DFT results

formula; system; functional; remark; result
OH-terminated α-cristobalite SiO2(101) with 4.9 single Si-OH groups per nm²; "band of the bend of OH bonded to Si (mixed with the Si-O stretch of OH bonded to Si; the lower in wavenumber of 2 such; one mode per cell) at the reacting site after the step Hf-O-H* + SiCl4 → Hf-O-SiCl3* + HCl (earlier: HfCl4 binds at O-H and loses Cl as HCl, then H2O replaces the grafted group's Cl with OH, releasing HCl (three times)), lateral cell size 1.6 nm²"; GGA-PBEsol; "not checked against measurements; a dipole slope is far from the other methods'; the product may have lower forms"; infrared band strength per cell for out-of-plane polarisation 9.9 km/mol
clean β-Si3N4(0001) surface; "band of the C-H stretch of CH3 bonded to N (the 3rd highest in wavenumber of 3 such; one mode per cell) at the reacting site after the step Hf(NEtMe)4 → Hf(NEtMe)3* + NEtMe*, lateral cell size 1.5 nm²"; r2SCAN+rVV10; "not checked against measurements; the product may have lower forms"; infrared band strength per cell for out-of-plane polarisation 17 km/mol
Si(110) with adsorbed H covering the rest of the surface; band of the Si-H stretch of SiH bonded to two Cl and Si (one mode per cell) at the reacting site after the step SiH2Cl2(g) → SiHCl2* + H* (at two bonded surface atoms (bare Si and bare Si)), lateral cell size 1.3 nm²; GGA-PBEsol; "not checked against measurements; the product may have lower forms"; infrared band strength per cell for out-of-plane polarisation 0.1 km/mol
hydroxylated α-Al2O3(0001) with a bridging OH density of 15.3 nm⁻²; "band of the torsion of OH bonded to Mo (mixed with the bend of OH bonded to two Al; one mode per cell) at the reacting site after the step O-MoF5* + H2O → O-MoF4(OH)* + HF (earlier: MoF6 binds at O-H and loses F as HF), lateral cell size 1.4 nm²"; r2SCAN+rVV10; "not checked against measurements; the product may have lower forms; less sure, as it couples to atoms that were held"; infrared band strength per cell for out-of-plane polarisation 4.3 km/mol
hydroxylated wz-ZnO(10-10) (surface densities in nm⁻²: terminal OH 3.0, bridging OH 3.0, H2O 3.0); "band of the bend of OH bonded to three Zn (the higher in wavenumber of 2 such; 4 modes per cell), lateral cell size 1.3 nm²"; GGA-PBEsol; "not checked against measurements; rough, from few k-points"; infrared intensity per cell, sum of the two in-plane polarizations 420 km/mol